Computed values

When cubic HfAuAl (F$\bar{4}$3m) is calculated with rev-vdW-DF2, the volume is 20.3 Å³/atom. When Al3Ru2 (P-3m1) (on the lattice of Al3Ni2) is calculated with DFT-PBEsol (remark: without LO-TO splitting), the highest zone-center phonon frequency is 458 cm-1. We ran PET-OMat-S (machine-learned potential) on rhombohedral CdHg$_3$ZnS$_5$ (R3m) and found that its shear modulus (Hill average) is 18.07 GPa, its Young's modulus (Hill average) is 48.66 GPa, its elastic constant C11 is 79.72 GPa, its elastic constant C12 is 38.26 GPa, its elastic constant C13 is 37.00 GPa and its elastic constant C33 is 92.92 GPa. When tetragonal ordered Hf$_{0.75}$Zr$_{0.25}$O$_2$ (P$\bar{4}$m2) (under biaxial strain of -0.75% in the (100) plane) is calculated with TM, the volume is 11.0 Å³/atom. When monoclinic YBi$_3$S$_4$Se$_2$ (Pm) is calculated with r²SCAN+D3(BJ), the computed band gap is 1.39 eV. When monoclinic MgH$_4$O$_2$Br$_2$ (C2/m) is calculated with DSH, the computed smallest direct gap is 8.012 eV. We ran DFT-HSE06 on orthorhombic TaTi$_3$Mo$_4$ (Pmmm) and found that its formation energy is 0.00 eV/atom. We ran DFT-PBEsol on orthorhombic Ca$_2$AgAuCu$_2$Si$_4$ (C222) and found that its longitudinal speed of sound in a polycrystal is 5.192 km/s, its transverse speed of sound in a polycrystal is 2.797 km/s and its elastic Debye temperature is 360.4 K. When monoclinic SrW$_2$O$_6$ (C2/m) (under biaxial strain of -1.5% in the (001) plane) is calculated with DFT-r2SCAN, the volume is 13.8 Å³/atom. When HfPtGe (P-62m) is calculated with PET-MAD-S 1.6 (machine-learned potential), the lowest optical phonon at the zone centre (negative if imaginary) is 43.16 cm⁻¹. When trigonal MgZn$_2$S$_2$Te (P3m1) is calculated with PBEsol+U, the computed band gap is 0.49 eV. When MnZn2CoSe4 (P-42m) (+1.5% uniaxial strain along [001], other dimensions held) is calculated with SCAN, the largest spin moment on one atom is 4.272 μB. When Hf4ZnO2S (P-6m2) is calculated with MACE-MPA-0 (machine-learned potential), the elastic constant C44 is 61.85 GPa, the Poisson's ratio (Hill average) is 0.347, the longitudinal speed of sound in a polycrystal is 4.256 km/s, the transverse speed of sound in a polycrystal is 2.061 km/s and the elastic Debye temperature is 279.2 K. We ran PET-MAD-S 1.6 (machine-learned potential) on tetragonal W$_8$Hg (I4/mmm) and found that its formation energy is 0.27 eV/atom. When tetragonal ordered ZrIn$_{0.5}$Al$_{0.5}$ (P4/mmm) (under biaxial strain of +0.5% in the (100) plane) is calculated with DFT-r2SCAN (remark: without LO-TO splitting), the highest zone-center phonon frequency is 302 cm-1. When monoclinic Rb$_3$Ag$_2$AuCl$_6$ (C2/m) is calculated with DFT-r2SCAN, the computed band gap is 3.87 eV. We ran DFT-PBEsol on zinc-blende AlP (F-43m) (+3% biaxial strain in the (111) plane) and found that its long-wavelength refractive index (mean over directions) is 2.906 and its birefringence (extraordinary less ordinary index) is -0.053. When unstrained AlP (zincblende, F-43m) is measured, the refractive index is 3 (298 K). We ran MACE-MPA-0 (machine-learned potential) on hexagonal MoSiB$_4$ (P6/mmm) and found that its bulk modulus is 186 GPa. When orthorhombic Cd$_5$S$_3$SeTe (Imm2) is calculated with revPBE0+SOC, the volume is 28.5 Å³/atom. When MgScV2N (P4/mmm) is calculated with optB88-vdW, the density of states within about 0.2 eV of the Fermi level is 0.839 states/eV per atom. When monoclinic Mo$_3$S$_3$Se$_2$Te (Cm) (under biaxial strain of -1.5% in the (001) plane) is calculated with SCAN0, the computed band gap is 2.15 eV. When orthorhombic SrPbBrCl$_3$ (Pmm2) is calculated with AM05, the formation energy is -1.73 eV/atom. We ran DFT-PBEsol on PtNi5 (Cmmm) (on the lattice of CoNi5) (remark: without LO-TO splitting) and found that its highest zone-center phonon frequency is 331 cm-1. When tetragonal Zr$_2$AuAg (P4/mmm) is calculated with AM05, the volume is 19.0 Å³/atom.